copper manganite (CuMn2O4) (space group Imma, orthorhombic) by r2SCAN+U -> magnetization M 1.0 μ_B/atom
Pt3Se2 (space group P-62m) by r2SCAN+rVV10 -> magnetization M 0.0 μ_B/atom
lanthanum silver tin oxide (LaAg3SnO5) (space group P21, monoclinic) by r2SCAN+rVV10 -> magnetization M 0.0 μ_B/atom
intermetallic Ta3FeRu4 (space group Pbam, orthorhombic) by DFT (r2SCAN) -> magnetization M 0.0 μ_B/atom
lithium calcium iron nitride (LiCaFeN2) (space group P3m1, trigonal) by r2SCANh -> magnetization M 0.0 μ_B/atom
intermetallic ZrCo2Ag (space group P-1, triclinic) by DFT (r2SCAN) (remark: the magnetic order is undecided) -> magnetization M 0.0 μ_B/atom
caesium auride (CsAu) (space group P63/mmc, hexagonal) by DFT (r2SCAN) -> magnetization M 0.0 μ_B/atom
Al2O3 (space group I4/m) by DFT (r2SCAN) -> magnetization M 0.0 μ_B/atom